Computed values

## ordered Mo$_{0.5}$W$_{0.5}$Al$_{5}$ in No. 149
r2SCAN meta-GGA results
energy of formation: -0.23 eV/atom

## VPd6In in P4/mmm, at 10 GPa
r2SCAN+D3(BJ) results
volume: 14.2 Å³/atom